hybrid DFT (HSE06) predicts that interstitial H in non-crystalline In-W oxide of metal ratio In:W = 5:1 (remark: a learned potential made the glass; not checked against measurements; the RPA puts such levels lower in energy; single trapped electrons weren't searched, and may be lower in hybrids) has a sample-to-sample standard deviation of the transition level ε(+1/-1) between the lowest-energy sites of the respective charge states, with only the hydride counted at q = -1 of 0.08 eV and a SD over samples of the (+1/-1) charge-transition level between the most stable sites of each charge of 0.12 eV.